Relaxed structures from a DFT study of Ta on Zr's site next to a vacancy of O in ZrO2 (P21/c); on the O site with 4 Zr at a mean 2.21 Å

They can include metastable forms, forms that only their symmetry keeps from distorting, and reference structures, such as a clean host or a free molecule. Many lattices were held, and may come from another functional. Learned potentials proposed many of the starting structures, and made any amorphous part.

A supercell with the defect (95 O, 1 Ta and 47 Zr atoms, net moment 1 μB), relaxed in HSE06:
143
Lattice="-4.2917 -10.4497 -5.2508 4.2917 -10.4497 5.2508 -11.1685 5.2249 5.2802" pbc="T T T"
Zr -3.383 -10.226 -3.739
O -4.945 -9.106 -2.754
O -4.486 -11.793 -2.531
O -4.495 -6.566 -2.486
O -2.619 -14.783 -1.832
O -7.764 -9.546 -1.827
O -2.618 -9.547 -1.842
O -2.611 -4.317 -1.834
Zr -6.059 -10.672 -1.525
Zr -6.06 -5.446 -1.509
Zr -3.812 -13.286 -1.102
Zr -8.967 -8.06 -1.085
Zr -3.815 -8.063 -1.094
O -2.099 -17.391 -0.787
O -7.254 -12.159 -0.779
O -2.099 -12.164 -0.791
O -12.432 -6.931 -0.772
O -7.261 -6.933 -0.769
O -2.106 -6.933 -0.784
O -0.231 -19.689 -0.15
O -5.376 -14.403 -0.119
O -0.227 -14.412 -0.126
O -10.534 -9.177 -0.106
O -5.377 -9.179 -0.117
O -0.224 -9.177 -0.123
O -10.536 -3.957 -0.107
O -5.371 -3.956 -0.112
O -0.243 -3.954 -0.129
O -4.919 -11.717 0.121
O -10.089 -6.497 0.142
O -4.931 -6.496 0.153
O -3.045 -13.961 0.79
O -8.202 -8.738 0.806
O -3.041 -8.74 0.792
O -13.365 -3.503 0.817
O -8.198 -3.522 0.797
O -3.044 -3.502 0.799
Zr -1.343 -18.07 1.102
Zr -6.488 -12.835 1.112
Zr -1.335 -12.838 1.105
Zr -11.658 -7.617 1.117
Zr -6.497 -7.613 1.125
Zr -1.334 -7.616 1.108
Zr -11.647 -2.384 1.118
Zr -6.49 -2.397 1.115
Zr -1.345 -2.385 1.09
Zr -4.242 -15.453 1.53
Zr 0.9 -15.454 1.528
Zr -9.399 -10.227 1.546
Zr -4.244 -10.225 1.534
Zr 0.92 -10.218 1.541
Zr -9.403 -5.003 1.543
Zr -4.245 -5 1.546
Zr 0.904 -5.003 1.527
Zr -4.247 0.219 1.534
O -2.533 -16.581 1.846
O -2.534 -11.35 1.845
O -2.538 -6.128 1.849
O -7.687 -11.342 1.854
O -12.845 -6.117 1.855
O -7.696 -6.129 1.865
O -7.687 -0.911 1.857
O -2.54 -0.903 1.85
O -5.808 -14.334 2.509
O -0.657 -14.329 2.508
O -10.967 -9.111 2.522
O -5.806 -9.105 2.516
O -0.641 -9.116 2.502
O -10.965 -3.877 2.523
O -5.809 -3.881 2.518
O -0.657 -3.881 2.503
O -5.805 1.343 2.514
O -5.363 -17.016 2.762
O -10.515 -11.813 2.773
O -5.356 -11.792 2.76
O -0.195 -11.792 2.754
O -10.52 -6.568 2.775
O -5.37 -6.563 2.802
O -0.203 -6.578 2.754
O -10.517 -1.333 2.774
O -5.354 -1.342 2.765
O -8.621 -14.756 3.429
O -3.475 -14.776 3.421
O 1.715 -9.569 3.406
O -8.635 -9.547 3.443
O -3.473 -9.543 3.422
O -8.632 -4.317 3.427
O -3.474 -4.323 3.429
O -8.626 0.893 3.439
Zr -6.929 -15.904 3.744
Zr -6.927 -10.677 3.748
Zr -1.77 -10.677 3.737
Zr -1.763 -5.455 3.737
Zr -6.927 -0.22 3.747
Zr -12.074 -10.676 3.752
Zr -12.077 -5.443 3.754
Zr -6.94 -5.45 3.765
Zr -12.085 -0.227 3.759
Zr 0.511 -8.094 4.146
Zr -9.844 -13.305 4.177
Zr -4.678 -13.289 4.162
Zr 0.488 -13.272 4.158
Zr -9.831 -8.054 4.18
Zr -4.678 -8.069 4.18
Zr -9.831 -2.831 4.172
Zr -4.673 -2.831 4.164
Zr -9.864 2.397 4.171
O -8.129 -12.162 4.486
O -2.97 -12.164 4.473
O 2.182 -12.122 4.467
O -8.139 -6.916 4.502
O -2.977 -6.928 4.487
O -8.122 -1.715 4.488
O -6.237 -9.192 5.149
O -1.082 -9.184 5.131
O -6.238 -3.956 5.148
O -10.941 3.97 5.318
O -10.944 -11.734 5.409
O -5.787 -11.728 5.394
O -0.642 -11.723 5.387
O -10.934 -6.491 5.414
O -0.635 -6.494 5.386
O -10.944 -1.268 5.405
O -5.791 -1.268 5.398
O -5.803 -6.512 5.487
O -3.891 -8.755 6.048
O 1.247 -8.741 6.044
O -9.088 -8.717 6.088
O -9.059 -3.518 6.055
O -3.912 -3.492 6.06
O -9.09 1.731 6.075
Zr -7.364 -7.627 6.418
Zr -2.194 -7.612 6.363
Zr -7.358 -2.394 6.376
Zr -5.089 -10.229 6.798
Zr -5.111 -4.984 6.803
O -8.546 -11.334 7.112
O -3.428 -6.148 7.124
O -8.552 -0.898 7.111
O -8.47 -6.074 7.153
O -6.62 -9.062 7.781
O -6.712 -3.917 7.785
Ta -7.709 -5.521 8.957
